Computed values

Formula  Symmetry  Functional  Energy relative to the composition-weighted average of Sn3Si5 and Ge3Si5 in their Cm forms [meV atom⁻¹]
Sn2GeSi5  P1  AM05  21.73